Compound & Space group & Theory & Result \\
\hline
magnesium ultraphosphate (MgP$_4$O$_{11}$) & Cmce & r2SCAN & electron effective mass along a 0.53 m_0; electron effective mass along the c axis 0.57 m_0; conduction-band effective mass along b 0.62 m_0 \\
CaZn$_2$Al$_2$ & I4/mmm & r2SCAN & stiffness matrix element C$_{11}$ 127 GPa; stiffness matrix element C$_{12}$ 23.7 GPa; stiffness matrix element C$_{13}$ 52.4 GPa; stiffness matrix element C$_{33}$ 110 GPa; stiffness matrix element C$_{44}$ 46.7 GPa; stiffness matrix element C$_{66}$ 45.6 GPa \\
ordered Hf$_{0.5}$Zr$_{0.5}$Ge$_2$ & Amm2 & r2SCAN & mean Bader charge on hafnium atoms 1.52 e; mean Bader charge on zirconium atoms 1.47 e; mean Bader charge on germanium atoms -0.75 e \\
TiV$_2$Pd$_8$ & C2/m & r2SCAN & V–Pd nearest-neighbor distance 2.66 Å; Ti–Pd nearest-neighbor distance 2.71 Å \\
Fr$_2$LiPuBr$_6$ & Fm$\bar{3}$m & r2SCAN+U & calculated min. direct gap 1.99 eV; bandgap calculated with spin–orbit coupling (SOC) 1.70 eV \\
Zr3ZnAl3 & C2/m & r2SCAN & formation enthalpy -0.46 eV per atom \\
C$_8$H$_7$BrN$_4$ & Pca2$_1$ & r2SCAN + spin-orbit coupling & valence-band spin splitting 0.00 meV; spin splitting of the conduction band 0.00 meV \\
La$_3$YMg & C2/m & r2SCAN & mean La Bader volume 36.5 Å3; mean Y Bader volume 31.8 Å3; mean Mg Bader volume 30.8 Å3 \\
Er$_2$HfS$_5$ & Pnma & r2SCAN & mean Er Bader volume 14.5 Å3; mean Hf Bader volume 12.1 Å3; mean S Bader volume 23.5 Å3 \\
K$_6$MnTe$_4$ & P6$_3$mc & r2SCAN+rVV10 & slope of E$_g$ versus pressure 0.4 meV/GPa; calculated derivative of the band gap with respect to ln V -0.01 eV; calculated rate of change of the minimum vertical gap with the natural logarithm of volume 0.08 eV; fractional change in magnetic moment per fractional change in volume 0.02; inverse volume compressibility 16.2 GPa \\
RbHS3 & P21 & r2SCAN+rVV10 & energy offset between the first and second valence bands 0.00 eV \\
Y$_2$Ni$_4$Ga$_3$ & Cmce & r2SCAN & Im ε$_{inter}$ at ħω = 0.5 eV 77; Im ε$_{inter}$ at ħω = 0.75 eV 55; Im ε$_{inter}$ at ħω = 1 eV 38; Im ε$_{inter}$ at ħω = 1.25 eV 27; Im ε$_{inter}$ at ħω = 1.5 eV 23; Im ε$_{inter}$ at ħω = 2 eV 18 \\